Calculated properties

## nitrogen substituting for oxygen in amorphous InGaZnO4, O site with Ga–O = 1.82 Å, Zn–O = 2.01 Å and In–O = 2.11 Å before defect formation
DD-PBE0 results
remark: a learned potential made the glass; not checked against measurements, and a related check on crystals missed; one site in one model
(1-/1+) transition level below the conduction band: 1.36 eV
(1-/1+) transition level above the valence band: 1.94 eV